According to r2SCAN, GdPdSn (space group Pnma) has a 44 component of the elastic stiffness tensor in Voigt notation of 42.9 GPa, a 55 component of the elastic stiffness tensor in Voigt notation of 39.5 GPa and a 66 component of the elastic stiffness tensor in Voigt notation of 37.4 GPa.

According to r2SCAN, Pd<sub>4</sub>PtAg (space group Fddd) has a 11 component of the elastic stiffness tensor in Voigt notation of 266 GPa, a 12 component of the elastic stiffness tensor in Voigt notation of 164 GPa, a 13 component of the elastic stiffness tensor in Voigt notation of 110 GPa, a 22 component of the elastic stiffness tensor in Voigt notation of 223 GPa, a 23 component of the elastic stiffness tensor in Voigt notation of 153 GPa and a 33 component of the elastic stiffness tensor in Voigt notation of 283 GPa.